DFT results

Cl6 Tc1 V1 (P-31c) by r²SCAN+U+rVV10 -> V/N 22.7 Å^3/atom